According to r2SCAN+rVV10, K replacing B (KB) in h-BN (remark: the spin is unsure; this charge state isn't settled) has an on-site magnetic moment of K in the 0 charge state, integrated over the PAW sphere of 0.00 μ_B.